First-principles data

r2SCAN+rVV10 gives the reaction SiHCl3(g) → SiHCl2* + Cl* (dissociative adsorption; SiHCl2 goes to the C atom and Cl to the Si atom) at two bonded surface atoms (bare Si and bare C) on 4H-SiC (11$\bar{2}$0) surface with the remaining sites H-covered (periodic surface cell, 1.07 nm²) a Si-C distance at the transition state (a bond that the reaction forms) of 2.85 Å, a Cl-Si distance at the transition state (a bond that the reaction forms) of 2.39 Å, a Si-Cl distance at the transition state (a bond that the reaction breaks) of 2.19 Å and a lower bound on the transition state's imaginary frequency of 76 cm-1.